Computed values

ZrSi4C3Ge2 in P3m1 / LDA / average DOS within approximately ±0.2 eV of the Fermi level 0.293 states/eV per atom